Computed values

We ran PBE on ordered MoAs0.5P0.5 in No. 187 (remark: doubtful: it includes the strain energy of another functional's geometry) and found that its ΔH_f is -0.38 eV per atom. We ran LDA on zincblende GaP in No. 216 (-2.4% biaxial strain in the (001) plane) and found that its electron effective mass is 0.31 m_0. Experimentally, GaP (F-43m) has an electron mass of 0.25 m_e (n-type, cyclotron mass, B along [100], pulsed-field cyclotron resonance).